Formula & Space group & System & Functional & Remark & Result \\
\hline
dissociation of adsorbed WOI4 into adsorbed WI4 and O on W(110) & - & - & rev-vdW-DF2 & this method missed its lab check; no saddle, as the path falls straight to the products; a reactant or product has no intact minimum; further bonds break past the saddle & energy of the proposed path's top relative to the gas-phase reactant -7.24 eV \\
reaction iPr-dad* → CH3CH(CH3)NCHCNCH(CH3)CH3* + H* on Co/Si-terminated CoSi(100) & - & iPr-dad: 1,4-diisopropyl-1,4-diazabutadiene & harmonic transition-state theory on RPBE//rev-vdW-DF2 & - & log10 of the forward rate constant in s⁻¹ (200 °C) 8.7; log10 of the forward rate constant in s⁻¹ (300 °C) 9.6; log10 of the forward rate constant in s⁻¹ (400 °C) 10.2; log10 of the backward rate constant in s⁻¹ (300 °C, per site at unit coverages) 7.4; log10 of the reaction probability per collision from the gas (300 °C) -6.2 \\
gas-phase protolysis Si(CH3)3(N(CH3)2) + HI → SiI(CH3)3 + HN(CH3)2 & - & - & PBE0-D3(BJ)//ωB97X-D3(BJ) & - & reaction enthalpy at 298 K -47.0 kJ/mol \\
aqueous-phase conversion of [Ir(OH)4(H2O)2]⁻ to [Ir(OH)5(H2O)]²⁻ with release of H⁺ & - & - & LC-ωPBE-D3(BJ)/SMD//B3LYP-D4 with no outer waters and a literature proton hydration energy & the same calculation in ωB97M-V/SMD missed its lab check; the method's mean absolute error on like measurements is 4.1 log units & pKa at 25 °C 15.9 \\
otherwise H-covered Si(110) & - & reaction AsH2C(CH3)3(g) → AsHC(CH3)3* + H* (dissociative adsorption) at two bonded surface atoms (bare Si and bare Si), 1.25 nm² cell & transition-state theory on HSE06-D3(BJ)//r²SCAN+rVV10 & r2SCAN+rVV10 missed its lab check on barriers & log10 of the rate constant of crossing the barrier in s⁻¹ (from the adsorbed state, 400 °C) 8.8; log10 of the rate constant of crossing the barrier in s⁻¹ (from the adsorbed state, 600 °C) 9.8; log10 of the rate constant of crossing the barrier in s⁻¹ (from the adsorbed state, 800 °C) 10.4; log10 of the rate constant of crossing the barrier in s⁻¹ (from the adsorbed state, 1000 °C) 10.9 \\
amorphous In-Ga-Zn-O (In:Ga:Zn = 5:1:6) & - & O atom (neighbours Zn at 1.95 Å (which has 4 O), Zn at 1.97 Å (4 O), Zn at 1.99 Å (4 O), Ga at 2.10 Å (4 O); 2.45 Å from the defect) at interstitial H (charge -1; as H on metal; nearest metals Ga at 1.6 Å, Ga at 2.4 Å, Zn at 2.4 Å, Zn at 2.9 Å and In at 3.2 Å) & DFT (r2SCAN) & such values missed their lab check; a learned potential made the glass; usually not the lowest form at this charge & quadrupole coupling C_Q of ¹⁷O 1.14 MHz; field-gradient asymmetry η 0.73 \\
Mo & Im-3m, #229 & [1-10] step on the (110) surface, unreconstructed monatomic step, vicinal (3 3 -2) surface, terrace width 4.7 Å, Mo atom with coordination number 11 (cutoff 3.25 Å) & DFT-PBEsol & - & outward displacement from the bulk site (normal to the vicinal surface) -0.03 Å; mean change in its bond lengths from the bulk -1.3 %; centre of its occupied d states (relative to the Fermi level) -2.62 eV \\
amorphous indium zinc oxide with an atomic In:Zn ratio of 1:5 & - & Zn atom (bonded to 3 O and 1 H; to 4 O without the defect; 1.71 Å from the defect) at interstitial H (charge -1; as H on metal; nearest metals Zn at 1.6 Å, Zn at 1.7 Å, Zn at 2.4 Å, Zn at 2.6 Å and Zn at 3.1 Å) & LAK on r²SCAN geometries & such values missed their lab check; a learned potential made the glass; usually not the lowest form at this charge & quadrupole coupling C_Q of ⁶⁷Zn 35.1 MHz \\
amorphous In-Ga-Zn-O (In:Ga:Zn = 1:3:6) & - & Zn atom (bonded to 5 O; to 4 O without the defect; 2.37 Å from the defect) at interstitial H (charge -1; as a hydroxyl; nearest metals Zn at 2.4 Å, Zn at 2.4 Å, In at 2.6 Å, Zn at 2.7 Å and Zn at 2.7 Å) & LAK on r²SCAN geometries & such values missed their lab check; a learned potential made the glass; metals trap two of the electrons, and in HSE06 such forms are almost never as stable as charge +1 & quadrupole coupling C_Q of ⁶⁷Zn -13.0 MHz \\
planar-constrained layered hexagonal phase of Al0.75Sc0.25N with 4.17% of the cations replaced by Zn and 4.17% of the anions by O & - & fully relaxed, single Al34Sc12Zn2N46O2 SQS & DFT-PBEsol & not checked against measurements & lattice constant a 3.404 Å; lattice constant c 4.260 Å \\
amorphous SiO2 with one OH group to six Si (modelled as Si36O75H6) & - & one H2 molecule, at one cell's lowest site, centred 3.18 Å from the nearest atom of the undisturbed glass, closest contact H to O 2.96 Å & rev-vdW-DF2 on r²SCAN+rVV10 geometries & not checked against measurements; the glass is a bond-switching model & solution energy (from the free gas, negative if bound) -0.14 eV \\
free-standing HfO2 slab (parent phase: cubic Fm-3m, orientation: (111), cation layers: 5) & - & H2O adsorbed on both faces, 4 per 44 Å² on each & LDA on r²SCAN+rVV10 geometries & not checked against measurements; the film left that phase as it relaxed, and what it became depends on the search & excess energy per surface area (mean of both faces, relative to the crystal and free H2O at 0 K) -0.785 J/m²; energy relative to the bulk monoclinic (P21/c) phase and free H2O at 0 K -49.5 meV per cation \\
bare Cu(111) & - & reaction RuO4 → RuO3* + O* at a full inhibitor layer of methanethiol (bound by MeSH → CH3S* + ½ H2; 6.1 per nm²), 1.48 nm² cell, gas at 10 Pa & transition-state theory on optB88-vdW//r²SCAN+rVV10 & not checked against measurements; with estimated vibrations & log10 of the reverse rate constant in s⁻¹ (250 °C) 5.7; log10 of the reaction probability per collision (250 °C) -3.4 \\
interstitial O in amorphous InGaZnO4 & - & at a site where it rests at charge 0 as a peroxide ion, with O bonded to Ga at 1.85 Å, In at 2.28 Å, In at 2.29 Å, and O bonded to Zn at 1.96 Å, In at 2.22 Å, Fermi level at the conduction band minimum, against ½O2 & DD-PBE0 & a learned potential made the glass; not checked against measurements, and a related check on crystals missed; one site in one model & formation energy (charge 0) 1.24 eV; formation energy (charge -2) -1.61 eV \\
gas-phase reaction CH3F → CH3 + F & - & - & a collision-limit estimate on ωB97M-V//PBE0-D3(BJ) with Lindemann falloff & not checked against measurements & log10 of an upper bound on the rate constant in s⁻¹ (300 °C, in 100 Pa of N2) -28.4 \\
the gas-phase dissociative ionization e⁻ + ZrCp(OH)3 → ZrCp(OH)2⁺ + OH + 2 e⁻ & - & - & ωB97M-V//ωB97X-D3(BJ) & not checked against measurements & thermochemical threshold energy at 0 K 10.95 eV \\
dissociation of adsorbed CH2N into adsorbed CH2 and N on Co(0001) & - & - & RPBE//rev-vdW-DF2 & - & activation barrier from the adsorbed reactant 1.49 eV \\
α-cristobalite SiO2(101) with 4.9 single silanols per nm² & - & O atom (in C6H20HfN3O3Zr; bonded to H and Hf; accepting an H bond from O) of the adsorbed product of the step Hf-O-H* + Zr(NMe2)4 → Hf-O-Zr(NMe2)3* + HNMe2 (earlier: HfCl4 binds at O-H and loses Cl as HCl, then H2O replaces the grafted group's Cl with OH, releasing HCl (three times)), coverage 0.61 per nm² & PBEsol ΔSCF on r²SCAN+rVV10 geometries & its lab check passed, but had no case like this; the product may have lower forms & core-level O 1s binding energy (from the vacuum level of the adsorbate-free surface, calibrated to one measured line) 537.92 eV; core-level O 1s binding-energy shift (relative to the substrate's own line) -0.02 eV \\
amorphous Si3N4 with 4.3 NH2 and 4.3 NH per nm², carrying the product of Mo(PhEt)2 → Mo(PhEt)* + PhEt & - & H2 adsorbed, 1.16 nm² periodic slab model & rev-vdW-DF2//r²SCAN+rVV10 & not checked against measurements; one patch of a glass that a learned potential made; the precursor's own reaction is doubtful; the slab has a lower form & molecular adsorption energy (negative if bound) -0.12 eV \\
hydroxylated α-Al2O3(0001), with 15.3 bridging OH per nm² & - & C atom (bonded to 3 H and Al) of intact adsorbed AlMeCl2, coverage 0.73 per nm² & PBEsol ΔSCF on r²SCAN+rVV10 geometries & not checked against measurements & core-level C 1s binding-energy shift (relative to C bonded to 3 H and Al in gaseous AlMeCl2) -2.59 eV \\
dissociation of adsorbed CH3CH2CHCH2 into adsorbed CH3CHCHCH2 and H on Ru(0001) & - & - & harmonic transition-state theory on RPBE//rev-vdW-DF2 & - & log10 of the forward rate constant in s⁻¹ (200 °C) 9.1; log10 of the forward rate constant in s⁻¹ (300 °C) 9.9; log10 of the forward rate constant in s⁻¹ (400 °C) 10.4; log10 of the backward rate constant in s⁻¹ (300 °C, per site at unit coverages) 7.0; log10 of the reaction probability per collision from the gas (300 °C) -5.3 \\
additional N atom in a-TiSi & - & in one cell, at the highest saddle of the easiest endless path, with nearby atoms Si 1.81, Si 1.89, Ti 2.03, Ti 2.07, Ti 2.24 Å away, without zero-point energy & RPBE on rescaled r²SCAN geometries & not checked against measurements; for H in metallic glasses such barriers are mostly above the measured ones; a learned potential made the glass & activation energy of permeation (per atom, from N2 gas) 0.62 eV; activation energy of diffusion 2.38 eV \\
TiN (100), bare & - & reaction W(CO)6 → W(CO)5* + CO* at a full inhibitor layer of butanethiol (bound by BuSH → C4H9S* + ½ H2; 5.6 per nm²), 1.78 nm² periodic slab model & optB88-vdW//r²SCAN+rVV10 & not checked against measurements; from a constrained structure, not a true saddle; the inhibitors move aside, over an unknown barrier; the reference layer relaxed to a lower form & transition-state energy (relative to the separated reactants) 5.21 eV; shift of the transition-state energy by the inhibitor (inhibited less uninhibited surface, each at its best site) 6.06 eV \\
the gas-phase reaction Pt(MeCp)(CH3)3 → Pt(CH3)3 + MeCp & - & - & CCSD(T)//PBE0-D3(BJ) & not checked against measurements & reaction enthalpy at 298 K 321.6 kJ/mol \\
Si(OH)3 + Cl channel of gas-phase SiCl(OH)3 dissociation & - & - & r²SCAN-D4//ωB97X-D3(BJ) & not checked against measurements & bond dissociation energy at 0 K 4.95 eV \\
mono-Cl-terminated Ge(100)-(2×1) (one Cl bonded to each dimer atom) & - & etch step (*Ge)2GeCl2 + H(g) → (*Ge)GeHCl2 + *Ge• (H• breaking the Ge-Ge back bond; once the site has reacted with 1 Cl2), in-plane supercell area: 1.28 nm2 & rev-vdW-DF2//r²SCAN+rVV10 & not checked against measurements; includes the strain of a crowded layer; its electronic state is in doubt & reaction energy (from the separated reactants to the product) -2.07 eV; reaction energy (from the separated reactants to the product, at the best site found) -2.07 eV \\
bare Cu(111) vs. a-SiO2 (4.1 OH/nm²) & - & initial uptake of isopropoxodimethylaluminium after the inhibitor acetic acid (100 Pa; a full layer wherever it stays), P_prec = 10 Pa & transition-state theory on r²SCAN+rVV10 (no better than guessing on published processes) & this method missed its lab check on sticking probabilities; first steps on ideal surfaces, not a film's selectivity; one patch of a glass that a learned potential made; the reference surface relaxed to a lower form; the slab has a lower form; this approach missed its lab check on selectivity; uptake on Cu(111) is rough; uptake on SiO2 may be too low & log10 of the uptake rate on Cu(111) over that on SiO2 (250 °C) -1.6 \\
(001)-(2×1) surface of Si, clean away from the reaction site & - & reaction SiH2* → SiH* + H* (decomposition of an adsorbed fragment; the group's H moves to a surface Si atom that is two bonds from its site) bridging the two atoms of one dimer (Si and Ge), 2.36 nm² simulation cell & HSE06-D3(BJ)//r²SCAN+rVV10 & r2SCAN+rVV10 missed its lab check on barriers; the path was followed in a higher electronic state & activation barrier 1.16 eV; reverse barrier 1.08 eV \\
amorphous In-Ga-Zn-O (In:Ga:Zn = 3:1:1) & - & O atom (bonded to 3 In and 1 Ga; 3.41 Å from the defect) at an O vacancy holding two H (charge +2; as one H on metal and a hydroxyl; the missing O was bonded to 2 In and 2 Zn; nearest metals In at 2.0 Å, Zn at 2.2 Å, In at 2.4 Å, Zn at 2.7 Å and Zn at 3.1 Å) & DFT (r2SCAN) & such values missed their lab check; a learned potential made the glass & quadrupole coupling C_Q of ¹⁷O -1.66 MHz; field-gradient asymmetry η 0.22 \\
amorphous indium zinc oxide with an atomic In:Zn ratio of 2:1 & - & O atom (bonded to 4 In; to 3 In without the defect; 3.81 Å from the defect) at an O vacancy (charge +2; the missing O was bonded to 4 In; nearest metals In at 2.0 Å, In at 2.1 Å, In at 2.3 Å, In at 2.6 Å and In at 3.4 Å) & HSE06 on r²SCAN geometries & such values missed their lab check; a learned potential made the glass & quadrupole coupling C_Q of ¹⁷O 1.48 MHz \\
wz-Al0.75Sc0.25N with a cation-site La concentration of 8.33% & - & (0001) film, -3% epitaxial strain, one Al32Sc12La4N48 SQS supercell & r²SCAN+rVV10 & not checked against measurements & longitudinal sound speed along c at open circuit 8.72 km/s \\
reaction Co(tmeda)Cl2(g) + 16/3 SiH2I2(g) → CoSi2(s) + tmeda(g) + 8/3 SiI4(g) + 2/3 SiHCl3(g) + 5 H2(g) & - & tmeda: tetramethylethylenediamine & ωB97M(2) with measured sublimation enthalpies and rev-vdW-DF2's formation energy of the solid & the same calculation in ωB97M-V missed its lab check & reaction enthalpy at 298 K -1.77 eV \\